DFT results

| Formula | Space group | Case | Functional | Length of the most stretched Ta–N bond at 0% shear strain [angstrom] | Length of the most stretched Ta–N bond at 1.4% shear strain [angstrom] | Length of the most stretched Ta–N bond at 3.5% shear strain [angstrom] | Length of the most stretched Ta–N bond at 7% shear strain [angstrom] | Length of the most stretched Ta–N bond at 10.5% shear strain [angstrom] | Length of the most stretched Ta–N bond at 12.2% shear strain [angstrom] |
|---|---|---|---|---|---|---|---|---|---|
| hexagonal TaN | P-6m2 | WC-type phase, hydrostatic tensile preload held at 2 GPa, fully relaxed shear on the (0001) plane in the [1-100] direction, stress and strain zeroed after preloading | DFT-r2SCAN | 2.230 | 2.246 | 2.271 | 2.321 | 2.384 | 2.429 |